First-principles data

With r2SCAN+rVV10, we obtain for Y2GeCl2 [R-3m] a volume of 26.3 Å³ per atom.
Calculations on BaSO4 [I41/amd] with DFT (r2SCAN) yield a formation energy of -2.41 eV per atom. Experimentally, BaSO4 (Pnma) has a formation enthalpy of -1473.2 kJ/mol (298 K).
With DFT (r2SCAN), we obtain for PrPt4In intermetallic [F-43m] a shear modulus of 51.1 GPa, a Young's modulus of 139 GPa, a Poisson ratio of 0.36, a density of 15.2 g/cm³, a hydrostatic bulk modulus of 168 GPa and a universal anisotropy index of 0.22.
With DFT (r2SCAN), we obtain for Sr2RuGa2 intermetallic [C2/m] a mean Bader basin volume (Sr) of 21.6 Å³, a mean Bader basin volume (Ru) of 27.1 Å³ and a mean Bader basin volume (Ga) of 29.4 Å³.